Calculated properties

Calculations on scandium aluminate perovskite [Pnma, orthorhombic] with DD-RSH-CAM yield a calculated bandgap of 8.24 eV.